DFT results

With DD-RSH-CAM, we obtain for tantalum incorporated on the aluminum sublattice in rhombohedral LAO (R3̄c, rhombohedral) a most positive stable charge of 2 e.